Within DFT (r2SCAN), a Ga atom (bonded to 4 O at 1.81 to 1.87 Å) in amorphous In-Ga oxide (In:Ga = 2:1) (defect-free, quenched sample 5) (remark: such values missed their lab check; a learned potential made the glass) is found to have a ⁷¹Ga NMR quadrupolar coupling parameter C_Q of -22.1 MHz and an asymmetry parameter of the nuclear quadrupole interaction of 0.89. Within PBEsol ΔSCF on HSE06 geometries, an O atom (bonded to 1 Si at 1.64 Å and 2 Hf at 2.17 to 2.27 Å; 2.1 Å from the defect's centre; 0.1 Å into the monoclinic HfO2 from the interface) at an O vacancy (charge +2; 0.7 Å into the monoclinic HfO2 from the interface) in a stack of monoclinic HfO2(001) on amorphous SiO2 (remark: atoms' shifts narrowly missed their lab check; one small model of the interface) is found to have an O 1s core-level shift relative to the mean binding energy inside the defect-free monoclinic HfO₂ of 1.85 eV, an O 1s core-level shift in the initial-state approximation, referenced to the average over interior sites of defect-free m-HfO₂ of 1.21 eV and a core-hole screening contribution to the O 1s binding energy shift, referenced to the average over interior sites of defect-free m-HfO₂ of 0.64 eV. the aqueous cleavage of the Si-Ge bond of Si(OH)2-Ge on an edge of a ten-atom cage cut from silicon and capped with H, as on a (100) face, with Si elsewhere (a cluster model of SiGe) by HF (3 further explicit waters, etchant at 1 mol/L, associative path) was studied in PBE0-D3(BJ)/SMD//B3LYP-D4 (remark: this method missed its lab check; the change with temperature is unreliable; ωB97M-V's barriers for Ge and SiGe are far above those from measured etch rates), where its decadic logarithm of the Eyring–Polanyi rate per bond in s⁻¹ at 80 °C with etchant at 1 mol dm⁻³ equals 3.4. Within HISS, interstitial O near the interface of amorphous HfO2 on amorphous Al2O3 (1.8 Å into the amorphous HfO2 from interface 1, bonded to 2 Al + 1 O at charge +2, bonded to 4 Al at charge -2) (remark: one site in one model; the defect moves or rebonds away from this site; not converged with the cell's size; its depth differs with its charge; the same calculation in HSE06 missed its lab check) is found to have a U_eff (q = 0) of 2.32 eV and a U_eff (q = -1) of -1.60 eV. The reaction Si-H + H2 → Si-H + H2 of one molecule with one Si-H bond in Si₅₂N₅₆H₁₆ supercell representing Si-rich amorphous SiN:H with 13 at% H (at one 1.5 Å bond picked for a low transition state, with the attacked Si bonded to 1 H, 1 N and 2 Si, and the leaving H to 1 Si, with the molecule beside it, before it reacts) was studied in r²SCAN+rVV10 (remark: the glass is a bond-switching model), where its distance of the departing hydrogen atom from the attacked silicon atom equals 1.50 angstrom, its distance between the attacked Si and the attacking H of the molecule equals 2.35 angstrom, its H(attacking)–H(transferred) distance equals 0.76 angstrom and its internuclear distance r between the leaving and transferred H atoms equals 1.72 angstrom. The C–Ti complex (C_Si–Ti_Si) in 4H-silicon carbide (4H polytype, charge -1, spin 1/2, on the quasi-cubic site of Si and the quasi-cubic site of Si, about C1 symmetry, nucleus: Ti with 4 C at 2.05 to 2.10 Å, part of the defect and with the most spin) was studied in hybrid DFT (HSE06) (remark: transition-metal guests' couplings missed their lab check; much of the isotropic part may be the PAW potential's error; the orbital term is left out, and may be large), where its principal titanium-47 hyperfine parameter closest to zero equals 1.40 MHz, its ⁴⁷Ti hyperfine matrix eigenvalue with the second-largest absolute value equals 33.4 MHz, its ⁴⁷Ti principal hyperfine coupling constant (largest in magnitude) equals 42.3 MHz and its core-polarization contribution to the ⁴⁷Ti isotropic hyperfine coupling equals 45.4 MHz. Within BEEF-vdW on rev-vdW-DF2 geometries, an ordered monolayer of the phosphonic acid C6H7O3P (R-PO(OH)2 → RPO3* + H2, R = phenyl) on clean NiAl(110) surface (3.46 molecules per nm², 2 per cell) (remark: this kind of calculation missed its lab check; such changes were mostly too negative; the molecules pull a cation off the surface, and may etch it) is found to have a work function shift ΔΦ on coating of -1.76 eV. Within transition-state theory with Eckart tunneling on ωB97M-V//ωB97X-D3(BJ), the gas-phase oxidative addition NiCl2 + CH4 → NiH(CH3)Cl2 (remark: this method missed its lab check on rates; needs a change of spin, so may be far slower; may be far slower at low pressure; a path in another spin may be far faster) is found to have a log10 k_HPL (triplet pathway, T = 100 °C, k in cm³/molecule/s) of -50.0, a log10 k_HPL (triplet pathway, T = 200 °C, k in cm³/molecule/s) of -41.5, a log10 k_HPL (triplet pathway, T = 300 °C, k in cm³/molecule/s) of -35.9 and a log10 k_HPL (triplet pathway, T = 400 °C, k in cm³/molecule/s) of -31.9. The band of the bend of OH bonded to Si (one mode per cell) at the reacting site after the step O-HfCl3* + H2O → O-HfCl2(OH)* + HCl (earlier: HfCl4 binds at O-H and loses Cl as HCl) on α-cristobalite SiO2(101) with 4.9 single silanols per nm² (1.6 nm² cell) was studied in r²SCAN+rVV10 (remark: such values missed their lab check in r2SCAN+rVV10; the product may have lower forms), where its harmonic normal-mode frequency equals 881 cm-1. Within PBEsol on r²SCAN geometries, a single interstitial Mg atom in a-Ta₄N₅ (relaxed from the largest voids, mean over sites) (remark: not checked against measurements; a learned potential made the glass; the glass settled further at some sites; an estimate, as the glass settled further at some sites) is found to have a solution energy relative to bulk Mg of -0.40 eV. a Ge vacancy near the interface of pseudomorphic Ge on Si(001) (5.1 Å into the Ge from interface 1, at a site bonded to 4 Ge) was studied in hybrid DFT (HSE06) (remark: one site in one model), where its total spin magnetic moment (q = -2) equals 0.00 μ_B and its shortest Ge···Ge separation across the vacancy, charge state -2 equals 2.75 angstrom. the bond-breaking step H₂O* → OH* + hydrogen adatom on ruthenium (0001) with a preadsorbed CH₃ density of 6.9 nm⁻² (1.02 nm² cell) was studied in rev-vdW-DF2 (remark: this method missed its lab check on clean surfaces' barriers; any barrier to entering the layer is left out), where its energy of the activated complex relative to the reactant in the gas phase equals 0.19 eV. Within r²SCAN+rVV10, the reaction OH* + H2S → SH* + H2O (surface group's replacement) on OH-terminated anatase TiO₂(001) with 4.7 terminal OH groups per nm² (1.28 nm² cell) (remark: not checked against measurements) is found to have an energy barrier measured from the adsorbed state of 0.70 eV, an energy of the transition state above the separated reactants of 0.24 eV, a reverse activation energy from the adsorbed products of 0.27 eV and an Ea,overall incl. desorption (largest energy increase from any state to a later one) of 1.08 eV. A Hf atom (in a molecule with no bond to the surface; bonded to 4 O) of intact adsorbed Hf(OtBu)4 on hydroxylated α-Al2O3(0001), with 15.3 bridging OH per nm² (coverage 0.73 per nm²) was studied in r²SCAN+rVV10, where its shortest Hf–O bond equals 1.91 angstrom, its longest Hf–O bond equals 1.94 angstrom and its z coordinate relative to the highest non-hydrogen atom of the slab without adsorbate equals 4.8 angstrom. Within DFT (r2SCAN), substitutional W on the Ru site at the Σ7(321)[1̄11] symmetric tilt grain boundary in CsCl-type RuAl (3.0 solute atoms per nm²) (remark: the solute changed the boundary's structure) is found to have a minimum W–Ru separation of 2.46 angstrom, a minimum W–Al separation of 2.71 angstrom, a Bader charge of the W solute of -0.04 e and a GB expansion along the plane normal, referenced to the clean GB of 0.24 angstrom. Within DFT (r2SCAN), niobium carbide in Fm3̄m, No. 225 (in tension along [111], other stresses relaxed) (remark: past the first instability in r2SCAN) is found to have a relative change in volume ΔV/V0 under 27.5% tensile strain of 14.5 %, a relative change in volume ΔV/V0 under 30% tensile strain of 15.4 %, a relative change in volume ΔV/V0 under 32.5% tensile strain of 16.1 %, a relative change in volume ΔV/V0 under 35% tensile strain of 16.6 %, a relative change in volume ΔV/V0 under 37.5% tensile strain of 17.1 % and a relative change in volume ΔV/V0 under 40% tensile strain of 16.9 %. Within DFT (r2SCAN), an extra W atom in phosphosilicate glass with one P to eight Si (charge 0, mean over cells) (remark: the glass is a bond-switching model; an electronic state is unsure) is found to have a Bader charge of W at the highest-energy point of the migration path of 1.45 e, a total magnetization at the diffusion saddle point of 0.7 μ_B, a d_min(W–X), X = any atom, migration saddle point of 1.83 angstrom and a glass strain energy at the top of the migration barrier of 10.69 eV. Within hybrid DFT (HSE06), Sn on Ga's site next to a vacancy of Ga in zinc-blende GaAs in F-43m (charge -1, spin 1/2, about C1 symmetry, nucleus: As with 3 Ga at 2.45 to 2.46 Å, with the most spin) (remark: probably depends on the cell's size; sensitive to the k-mesh) is found to have a net unpaired spin inside the atomic Voronoi polyhedron of 0.465 electrons, a s-orbital spin population in the atom's PAW sphere of 0.021 electrons, a p-projected spin magnetization within the atom's PAW sphere of 0.233 electrons and a Nd↑ − Nd↓ in the atom's PAW sphere of -0.001 electrons. The etch step H2O2(g) → H2O (near the surface, with no covalent bond to it) + O (on the site's neighbour Si and a further Si), with the surface's Si-Si parted (the first reaction of H2O2 near the Si-Si back bond of (*Si)2(*SiH)SiH; biaxially strained by +2%) on (2×1)-reconstructed Si(100) surface with each dimer atom capped by a single H (1.23 nm² cell) was studied in r²SCAN+rVV10 (remark: not checked against measurements), where its energy change on adsorption of the intact reactant (negative if bound) equals -0.31 eV and its ΔE_rxn from isolated reactants to product equals -5.14 eV. The Mg–vacancy complex (Mg_B–V_N) in boron nitride in F4̄3m, No. 216 (charge -1, spin 1/2, about Cs symmetry, nucleus: N with 4 B at 1.54 to 1.59 Å, 4.12 Å from the atom with the most spin, mean of 2 alike) was studied in r²SCAN on HSE06 geometries, where its ¹⁴N quadrupole coupling constant e²qQ/h equals -0.20 MHz and its net unpaired spin inside the atomic Voronoi polyhedron equals 0.019 electrons. Within optB88-vdW//rev-vdW-DF2, the reaction Nb(CH3)3Cl2* → Nb(CH2)(CH3)2Cl2* + H* on Si-terminated NbSi2(10-12) precovered with 9.8 H per nm² (1.53 nm² cell) (remark: the same calculation in rev-vdW-DF2 missed its lab check on clean surfaces' barriers; the layer rearranges into a higher form than its reference, and a lower one may exist; the surface itself rearranges) is found to have an energy barrier for the surface reaction from the adsorbed initial state of 0.58 eV. Within PBEsol on r²SCAN geometries, a Ge substitutional on N in molybdenum mononitride in Pnma, No. 62 (rich limits set by the pure elements or spontaneous vacancies, ignoring other compounds) (remark: not checked against measurements; the perfect host can distort, which makes this less sure) is found to have a solution energy of Ge under Mo-rich conditions, relative to bulk Ge of 3.91 eV and a solution energy of Ge under N-rich conditions, relative to bulk Ge of 4.98 eV. Within DFT (LDA), layered hexagonal (held flat) Al0.75Sc0.25N with Si on 6.25% of the cation sites and compensating vacancies on 2.08% of the cation sites (clamped to the wurtzite phase's (0001) plane at +2% biaxial strain, one quasi-random Al32Sc12Si3N48 cell) (remark: not checked against measurements) is found to have a ΔE vs. wurtzite film of 127.3 meV per formula unit. Within rev-vdW-DF2, the reaction Rh(C2H4)2(Cp)* + O* → Rh(C2H4)2* + cyclo[CH(O)CHCHCHCH]* on Rh(111) precovered with 10.2 O per nm² (1.57 nm² cell) (remark: this method missed its lab check on clean surfaces' barriers; only an estimate, as no saddle converged; it binds differently on the clean surface; the clean surface's cell may differ in width; the clean surface's value is doubtful) is found to have a TS energy shift, covered minus clean surface, gas-referenced of 2.13 eV.